Compound  Space group  Method  B$_{0}$ [GPa]
Co$_{2}$Cu  No. 164  MEAM (force field)  193